Calculated properties

| Crystal | Space group | Theory | Shear modulus (VRH average) [GPa] | E_VRH [GPa] | Highest Gamma-point phonon wavenumber of the calculated cell [1/cm] | E_mix (ref. FeSi and FeGe, both P213) [meV/atom] | VRH Poisson's ratio | Polycrystalline longitudinal sound velocity [km/s] |
|---|---|---|---|---|---|---|---|---|
| Fe8Si7Ge | R3 | PBEsol | 143.5 | 357.1 | 470.5 | 10.74 | 0.244 | 7.867 |